First-principles data

DFT-r2SCAN predicts that SnZn2Rh5La2 (P4/mbm, No. 127) has a nearest neighbours (Rh–Zn) of 2.50 Å, a nearest neighbours (La–Zn) of 2.82 Å and a nearest neighbours (Rh–Sn) of 2.82 Å.
r²SCAN+U predicts that Ba3Fe3NbSi2O14 (P321) has a hole mass (in the ab plane) of 5.6 m_e and a hole mass (along c) of 5.5 m_e.
r²SCAN+rVV10 shifted to the HSE06 gap gives (NH4)2SrFe(CN)6·2H2O (C2/c, No. 15) a refractive index at 589 nm (at 44° from a) of 1.69, a refractive index at 589 nm (at 28° from c) of 1.71 and a refractive index at 589 nm (along b) of 1.73.
DFT-r2SCAN predicts that AuCu2Pt2 (Cmmm, No. 65) has a nearest neighbours (Pt–Cu) of 2.63 Å and a nearest neighbours (Cu–Au) of 2.71 Å.
r²SCAN+rVV10 predicts that AgIBr5 (P-1, No. 2) has a mean Bader charge (Ag) of 0.64 e, a mean Bader charge (I) of 0.81 e and a mean Bader charge (Br) of -0.29 e.
DFT-HSE06 predicts that Ba2AlOsO6 (Fm-3m) has a computed band gap of 1.9 eV.
DFT-r2SCAN gives Ru5V2As (Pbam, No. 55) a net magnetic moment of 0.0 μB per atom.
DFT-r2SCAN predicts that In2La2Sr (P4/mbm, No. 127) has a states at the Fermi level of 0.68 per eV per atom.
DFT-r2SCAN predicts that Cu6Pt5Ni (Immm, No. 71) has a resistivity times mean free path along worst axis of 11.2 ×10⁻¹⁶ Ω m² and a spin polarisation of current of 19 %.
DFT-r2SCAN predicts that Ta2Cr3Ge (R-3m) has a volume of 14 Å³ per atom.
r²SCAN+rVV10 gives La2CaTe4 (P2/m, No. 10) an electron mass (along [101]) of 0.31 m_e, an electron mass (along b) of 0.31 m_e and an electron mass (along [10−1]) of 2.5 m_e.
DFT-r2SCAN predicts that InTiY2N (P4/mmm, No. 123) has a volume of 20 Å³ per atom.
DFT-HSE06 gives NiCo2Mn3P6O24 (P1, No. 1) a computed band gap of 1.7 eV.
DFT-r2SCAN predicts that Ga3Ca2Sr2 (C2/m, No. 12) has an absorption of a small sphere in water (400 to 700 nm) of 33 μm²/μm³ and an absorption of a small sphere in water (700 to 1350 nm) of 6.4 μm²/μm³.
DFT-HSE06 predicts that C12H26Cl2N2O4Pd (P-1) has a computed least direct gap of 4.05 eV and a computed band gap with spin-orbit coupling of 3.94 eV.
r²SCAN+rVV10 gives OsTl2I2Br4 (C2/m, No. 12) a sizes of spin moments (with spin-orbit coupling, Os) of 1.05 μB.
DFT-r2SCAN gives Ga2Ir2Sr (Fddd, No. 70) an interband ε2 (3 eV) of 13 and an interband ε2 (5 eV) of 4.9.
DFT-r2SCAN predicts that Au2Zn3 (P-3m1) has a nearest neighbours (Au–Zn) of 2.55 Å.
r²SCAN+rVV10 gives Np3BiK4S8 (R-3m, No. 166) a hole mass (in the ab plane) of 1.1 m_e and a hole mass (along c) of 29 m_e.
DFT-HSE06 gives BaIn2Te4 (Cccm) a computed band gap of 1.7 eV.
DFT-r2SCAN predicts that WAl6 (Cmcm) has a mean Bader basin volume (W) of 41.1 Å³ and a mean Bader basin volume (Al) of 12.7 Å³.
DFT-r2SCAN predicts that Ir2NiSr3O9 (P-3m1, No. 164) has a mean spins with what they induce (Ni) of 1.87 μB and a mean spins with what they induce (Ir) of 2.05 μB.
DFT-r2SCAN predicts that WSr3N3 (P6_3/m, No. 176) has an electrons outside the atoms per formula unit of 0.32.
r²SCAN+rVV10 gives C13H14O3S2 (P2_1, No. 4) a hole mass (at 2° from a) of 8.0 m_e and a hole mass (along b) of 8.6 m_e.
DFT-r2SCAN gives GaIr2LaP (P4/nmm, No. 129) a wavelength (dip in reflectance) of 430 nm and a reflectance (dip in reflectance) of 42 %.
DFT-r2SCAN predicts that In2RhEu (Cmcm, No. 63) has a site moments (Eu) of 6.73 μB and a site moments (Rh) of -0.10 μB.
DFT-r2SCAN predicts that GaIn4Mg3 (I4/mmm, No. 139) has a resistivity times mean free path along worst axis of 15.3 ×10⁻¹⁶ Ω m².
r²SCAN+rVV10 predicts that C9H10ClFO2S (P-1, No. 2) has a mean Bader charge (C) of 0.09 e, a mean Bader charge (H) of 0.14 e, a mean Bader charge (O) of -1.27 e, a mean Bader charge (S) of 1.31 e, a mean Bader charge (Cl) of -0.30 e and a mean Bader charge (F) of -0.69 e.
DFT-r2SCAN gives InLa2Ge2 (P4/mbm, No. 127) an elastic constant (C11) of 85.0 GPa, an elastic constant (C12) of 37.6 GPa, an elastic constant (C13) of 49.5 GPa, an elastic constant (C33) of 118 GPa, an elastic constant (C44) of 49.6 GPa and an elastic constant (C66) of 34.0 GPa.
DFT-r2SCAN predicts that Zn2Pd8Y (C2/m, No. 12) has a computed band gap of 0.0 eV.
r²SCAN+rVV10 gives PaIn2Br4Cl2 (C2/m, No. 12) a mean Bader basin volume (In) of 33.2 Å³, a mean Bader basin volume (Pa) of 20.0 Å³, a mean Bader basin volume (Br) of 37.1 Å³ and a mean Bader basin volume (Cl) of 31.2 Å³.
DFT-r2SCAN predicts that Cu2PtSi (Immm) has a field gradient Vzz (Cu) of -1.44 ×10²¹ V/m², a field gradient's asymmetry (Cu) of 0.37, a quadrupole coupling size (Cu) of 7.68 MHz, a highest NQR line (Cu) of 3.93 MHz, a field gradient Vzz (Si) of 2.52 ×10²¹ V/m² and a field gradient's asymmetry (Si) of 0.38.